Calculated properties

ZnO (space group P6_3mc) doped with 5.9×10²⁰ cm⁻³ of Ta replacing 1.39% of the Zn atoms, regular array of uncharged dopant atoms, r2SCAN-optimized cell of the undoped host, site point group 3m, spin-orbit effects omitted by r2SCAN meta-GGA (remark: not checked against measurements; another form is close in energy, and other methods may prefer it) → centre of the Ta d level in the conduction band measured from the top of the valence band 3.85 eV, lowest energy of the tantalum d level in the conduction band, referenced to the top of the valence band 3.46 eV, Ta d-level top in the CB (relative to VBM) 4.20 eV, degree of filling of the Ta d-derived band lying in the conduction band 0.0 %, Ta character of the Ta d level in the conduction band 37 %